Simulation summary

tetragonal Sr$_{2}$CrTiO$_{6}$ (P4/mmm, tetragonal) by r2SCAN+U → total magnetic moment per atom 0.00 μB per atom
orthorhombic LuCuO$_{3}$ (Pnma, orthorhombic) by r2SCAN+U → total magnetic moment per atom 0.00 μB per atom